DFT results

Crystal; Symmetry; Functional; Result
orthorhombic intermetallic TiTa6Sn; Amm2; r²SCAN; "orbital-resolved DOS at EF for Ti 3d (eV⁻¹ per Ti atom) 1.35; orbital-resolved DOS at EF for Ta 5d (eV⁻¹ per Ta atom) 0.91; orbital-resolved DOS at EF for Sn 5s (eV⁻¹ per Sn atom) 0.051; orbital-resolved DOS at EF for Sn 5p (eV⁻¹ per Sn atom) 0.19"
orthorhombic intermetallic Ag6Zn6Bi; Immm; r²SCAN; "orbital-resolved DOS at EF for Ag 4d (eV⁻¹ per Ag atom) 0.029; orbital-resolved DOS at EF for Zn 3d (eV⁻¹ per Zn atom) 0.005; orbital-resolved DOS at EF for Bi 6s (eV⁻¹ per Bi atom) 0.023; orbital-resolved DOS at EF for Bi 6p (eV⁻¹ per Bi atom) 0.36"
orthorhombic Sr4BiSbN; Cmcm; r2SCAN+rVV10; "orbital-resolved DOS at EF for Sr 4d (eV⁻¹ per Sr atom) 0.18; orbital-resolved DOS at EF for Bi 6s (eV⁻¹ per Bi atom) 0.004; orbital-resolved DOS at EF for Bi 6p (eV⁻¹ per Bi atom) 0.92; orbital-resolved DOS at EF for Sb 5s (eV⁻¹ per Sb atom) 0.004; orbital-resolved DOS at EF for Sb 5p (eV⁻¹ per Sb atom) 0.75; orbital-resolved DOS at EF for N 2p (eV⁻¹ per N atom) 1.13"
monoclinic InTaSe4 (indium tantalum selenide); C2/m; r2SCAN+rVV10; "orbital-resolved DOS at EF for In 5s (eV⁻¹ per In atom) 0.001; orbital-resolved DOS at EF for In 5p (eV⁻¹ per In atom) 0.001; orbital-resolved DOS at EF for Ta 5d (eV⁻¹ per Ta atom) 0.077; orbital-resolved DOS at EF for Se 4p (eV⁻¹ per Se atom) 0.028"
tetragonal CaGe3 (calcium germanide); I4/mmm; r²SCAN; "orbital-resolved DOS at EF for Ca 3d (eV⁻¹ per Ca atom) 0.22; orbital-resolved DOS at EF for Ge 4s (eV⁻¹ per Ge atom) 0.062; orbital-resolved DOS at EF for Ge 4p (eV⁻¹ per Ge atom) 0.34"
LaAu3Ga4; P4/mmm; r²SCAN; "orbital-resolved DOS at EF for La 5d (eV⁻¹ per La atom) 0.74; orbital-resolved DOS at EF for La 4f (eV⁻¹ per La atom) 0.15; orbital-resolved DOS at EF for Au 5d (eV⁻¹ per Au atom) 0.095; orbital-resolved DOS at EF for Ga 4s (eV⁻¹ per Ga atom) 0.063; orbital-resolved DOS at EF for Ga 4p (eV⁻¹ per Ga atom) 0.40"
rhombohedral intermetallic Ca3Pd8Pt; R-3m; r²SCAN; "orbital-resolved DOS at EF for Ca 3d (eV⁻¹ per Ca atom) 0.12; orbital-resolved DOS at EF for Pd 4d (eV⁻¹ per Pd atom) 0.73; orbital-resolved DOS at EF for Pt 5d (eV⁻¹ per Pt atom) 0.97"
CaIn2Sn6; C2/m; r²SCAN; "orbital-resolved DOS at EF for Ca 3d (eV⁻¹ per Ca atom) 0.30; orbital-resolved DOS at EF for In 5s (eV⁻¹ per In atom) 0.11; orbital-resolved DOS at EF for In 5p (eV⁻¹ per In atom) 0.27; orbital-resolved DOS at EF for Sn 5s (eV⁻¹ per Sn atom) 0.061; orbital-resolved DOS at EF for Sn 5p (eV⁻¹ per Sn atom) 0.39"
Pd3PtAl3Si; R3; r²SCAN; "orbital-resolved DOS at EF for Pd 4d (eV⁻¹ per Pd atom) 0.14; orbital-resolved DOS at EF for Pt 5d (eV⁻¹ per Pt atom) 0.17; orbital-resolved DOS at EF for Al 3p (eV⁻¹ per Al atom) 0.20; orbital-resolved DOS at EF for Si 3p (eV⁻¹ per Si atom) 0.22"
tetragonal Sr2Au4Zn3Ge (strontium gold zinc germanide); P-4m2; r²SCAN; "orbital-resolved DOS at EF for Sr 4d (eV⁻¹ per Sr atom) 0.43; orbital-resolved DOS at EF for Au 5d (eV⁻¹ per Au atom) 0.056; orbital-resolved DOS at EF for Zn 3d (eV⁻¹ per Zn atom) 0.005; orbital-resolved DOS at EF for Ge 4s (eV⁻¹ per Ge atom) 0.034; orbital-resolved DOS at EF for Ge 4p (eV⁻¹ per Ge atom) 0.36"
monoclinic Y6Ag2N (yttrium silver nitride); P21/c; r²SCAN; "orbital-resolved DOS at EF for Y 4d (eV⁻¹ per Y atom) 0.82; orbital-resolved DOS at EF for Ag 4d (eV⁻¹ per Ag atom) 0.050; orbital-resolved DOS at EF for N 2p (eV⁻¹ per N atom) 0.051"
monoclinic Ca2PdInO6 (calcium palladium indium oxide); P21/c; r²SCAN; "orbital-resolved DOS at EF for Ca 3d (eV⁻¹ per Ca atom) 0.052; orbital-resolved DOS at EF for Pd 4d (eV⁻¹ per Pd atom) 1.09; orbital-resolved DOS at EF for In 5s (eV⁻¹ per In atom) 0.008; orbital-resolved DOS at EF for In 5p (eV⁻¹ per In atom) 0.016; orbital-resolved DOS at EF for O 2p (eV⁻¹ per O atom) 0.56"